Calculations on Ni2Cu3Al2 (C2/m) with r2SCAN+rVV10 yield an enthalpy of formation of -0.30 eV per atom. Experiment gives Li2O (cubic, Fm-3m) a formation enthalpy of -597.9 kJ/mol (298.15 K). With RPA@r2SCAN, we obtain for Li2O (Pnma) an enthalpy of formation of -1.96 eV per atom.